Q: What does r2SCAN-L give for LaO2 (Fm-3m)?
A: The volume is 15.7 Å³ per atom.

Q: What does rev-vdW-DF2 give for MoSn3Te8 (P3m1) (remark: doubtful)?
A: The net moment is 0.18 μB per atom.

Task: estimate the HSE06 hybrid DFT result for NpNi2Ge2 (I4/mmm).
Answer: density of states within about 0.4 eV of the Fermi level 0.629 states/eV per atom

Q: What does r2SCAN meta-GGA give for Al4BP5 (I-4m2) (on the lattice of Ga4BP5)?
A: The bulk modulus is 105 GPa.

Q: What does r2SCAN+SOC give for AuCu2Sn4 (C2/m)?
A: The density of states within about 0.2 eV of the Fermi level is 0.368 states/eV per atom.

Task: estimate the r2SCAN meta-GGA result for GdMn2Si2 (I4/mmm) (+1.6% biaxial strain in the (001) plane).
Answer: volume 16.4 Å³ per atom

Task: estimate the PBEsol+SOC result for Ir8Si (I4/mmm) (on the lattice of Ni8Si).
Answer: density of states within about 0.2 eV of the Fermi level 0.705 states/eV per atom

Q: What does DFT (PBEsol) give for CuIn3As2Se2 (P-4m2)?
A: The energy of formation is -0.29 eV per atom.